the gas-phase dissociative electron attachment e⁻ + Hf(NMe2)(OH)2 → Hf(OH)2 + NMe2⁻ was studied in B2GP-PLYP-D3(BJ)//ωB97X-D3(BJ) (remark: not checked against measurements), where its Eth (thermochemical, 0 K) equals 3.38 eV.

the gas-phase dissociative ionization e⁻ + CH2FCHF → CH2FCF + H⁺ + 2 e⁻ (parent molecule: 1,2-difluoroethyl radical) was studied in CCSD(T)//ωB97X-D3(BJ) (remark: not checked against measurements), where its Eth (thermochemical, 0 K) equals 17.39 eV.

the gas-phase dissociative electron attachment e⁻ + SiFBrI → SiFBr⁻ + I was studied in B2GP-PLYP-D3(BJ)//ωB97X-D3(BJ) (remark: not checked against measurements), where its Eth (thermochemical, 0 K) equals 0.46 eV.

the gas-phase dissociative ionization e⁻ + TiEtCl3 → TiEtCl2⁺ + Cl + 2 e⁻ was studied in B2GP-PLYP-D3(BJ)//ωB97X-D3(BJ) (remark: not checked against measurements), where its Eth (thermochemical, 0 K) equals 11.83 eV.

the gas-phase dissociative ionization e⁻ + FeCl2(CO)4 → FeCl2(CO)3⁺ + CO + 2 e⁻ was studied in r2SCAN-D4//ωB97X-D3(BJ) (remark: not checked against measurements; a ground state's spin is unsure), where its Eth (thermochemical, 0 K) equals 10.07 eV.

the gas-phase dissociative electron attachment e⁻ + AlH(OtBu) → AlH + OtBu⁻ was studied in B2GP-PLYP-D3(BJ)//ωB97X-D3(BJ) (remark: not checked against measurements), where its Eth (thermochemical, 0 K) equals 1.78 eV.

the gas-phase dissociative ionization e⁻ + InCl2(OMe) → InCl(OMe)⁺ + Cl + 2 e⁻ was studied in CCSD(T)//ωB97X-D3(BJ) (remark: not checked against measurements), where its Eth (thermochemical, 0 K) equals 11.49 eV.

Within PBE0-D3(BJ)//ωB97X-D3(BJ), e + ZnCl2(C2H4) → C2H4 + ZnCl2+ + 2e (dissociative ionization, gas phase) (remark: not checked against measurements) is found to have an Eth (thermochemical, 0 K) of 11.79 eV.

e + C3F6 → CF3 + C2F3+ + 2e (dissociative ionization, gas phase) (parent molecule: hexafluoropropene) was studied in CCSD(T)//ωB97X-D3(BJ) (remark: a ground state's spin is unsure), where its Eth (thermochemical, 0 K) equals 14.83 eV.

the gas-phase dissociative electron attachment e⁻ + SnClI → SnCl⁻ + I was studied in CCSD(T)//ωB97X-D3(BJ) (remark: not checked against measurements), where its Eth (thermochemical, 0 K) equals 1.28 eV.

Within ωB97M-V//ωB97X-D3(BJ), the gas-phase dissociative electron attachment e⁻ + NiCp → Ni + Cp⁻ (remark: not checked against measurements) is found to have an Eth (thermochemical, 0 K) of 1.15 eV.

the gas-phase dissociative ionization e⁻ + Si(OH)3(OMe) → Si(OH)3 + OCH3⁺ (rearranged) + 2 e⁻ was studied in ωB97M-V//ωB97X-D3(BJ) (remark: not checked against measurements), where its Eth (thermochemical, 0 K) equals 12.50 eV.

Within PBE0-D3(BJ)//ωB97X-D3(BJ), the electron-induced loss of a singly charged chlorine cation from gas-phase CoOCl2 leaving neutral CoOCl and 2 free electrons (remark: not checked against measurements; the double hybrid and the other functionals disagree) is found to have an Eth (thermochemical, 0 K) of 14.74 eV.

the electron-induced loss of a singly charged chlorine cation from gas-phase MoHCl4 leaving neutral MoHCl3 and 2 free electrons was studied in B2GP-PLYP-D3(BJ)//ωB97X-D3(BJ) (remark: not checked against measurements), where its Eth (thermochemical, 0 K) equals 15.28 eV.

Within r2SCAN-D4//ωB97X-D3(BJ), the gas-phase dissociative ionization e⁻ + SnH2(thf) → SnH2 + THF⁺ + 2 e⁻ (thf: tetrahydrofuran) (remark: not checked against measurements) is found to have an Eth (thermochemical, 0 K) of 9.68 eV.

Within B2GP-PLYP-D3(BJ)//ωB97X-D3(BJ), the gas-phase dissociative ionization e⁻ + PMe2(NHMe) → PMe(NHMe)⁺ + CH3 + 2 e⁻ (remark: not checked against measurements) is found to have an Eth (thermochemical, 0 K) of 9.22 eV.

the gas-phase dissociative electron attachment e⁻ + GeCl3(dmp) → GeCl2(dmp)⁻ (rearranged) + Cl (dmp: 3-dimethylaminopropyl) was studied in r2SCAN-D4//ωB97X-D3(BJ) (remark: not checked against measurements), where its Eth (thermochemical, 0 K) equals 1.23 eV.

the gas-phase dissociative electron attachment e⁻ + ZnEt(CF3) → ZnEt + CF3⁻ was studied in ωB97M-V//ωB97X-D3(BJ) (remark: not checked against measurements), where its Eth (thermochemical, 0 K) equals 1.40 eV.

Within CCSD(T)//ωB97X-D3(BJ), the gas-phase dissociative ionization e⁻ + (COF)2 → OCFCO + F⁺ + 2 e⁻ (parent molecule: oxalyl fluoride) is found to have an Eth (thermochemical, 0 K) of 22.27 eV.

the gas-phase ion-pair formation e⁻ + InHMeCl → InHCl⁺ + CH3⁻ + e⁻ was studied in PBE0-D3(BJ)//ωB97X-D3(BJ) (remark: not checked against measurements), where its Eth (thermochemical, 0 K) equals 10.08 eV.

Within B2GP-PLYP-D3(BJ)//ωB97X-D3(BJ), the electron-impact fragmentation of MnO2Cl gas into a rearranged MnOCl⁺ cation and the atomic anion O⁻ (remark: not checked against measurements; a ground state's spin is unsure; spin-contaminated) is found to have an Eth (thermochemical, 0 K) of 12.49 eV.

the SnCl2(OH) + Cl⁻ channel of DEA to gaseous SnCl3(OH) was studied in PBE0-D3(BJ)//ωB97X-D3(BJ) (remark: not checked against measurements), where its Eth (thermochemical, 0 K) equals 0.01 eV.

Within ωB97M-V//ωB97X-D3(BJ), the gas-phase dissociative ionization e⁻ + TaCpCl4 → TaCl4⁺ + Cp + 2 e⁻ (remark: not checked against measurements) is found to have an Eth (thermochemical, 0 K) of 10.13 eV.

Within r2SCAN-D4//ωB97X-D3(BJ), the gas-phase dissociative electron attachment e⁻ + AlCl(NEtMe) → AlCl + NEtMe⁻ (remark: not checked against measurements) is found to have an Eth (thermochemical, 0 K) of 1.50 eV.